Simulation summary

When SiGe3O8 (space group P-4) is calculated with PET-OMAD-S (machine-learned potential), the mixing energy relative to SiO2 and GeO2 in the I-42d structure is 8.805 meV/atom.